Calculated properties

Formula, Symmetry, experimental value, Method, Result
BeTe, P42/mnm, BeTe (F-43m): smallest direct gap = 4.1 eV (298 K), hybrid DFT (HSE06), calculated minimum direct band gap 2.90 eV
Cd2AsBr, "I-42d, No. 122", -, HSE06+D3, calculated minimum direct band gap 1.48 eV; calculated E_gap with SO coupling 1.38 eV; density ρ 5.26 g cm⁻³; ΔE vs. competing phases 62 meV atom⁻¹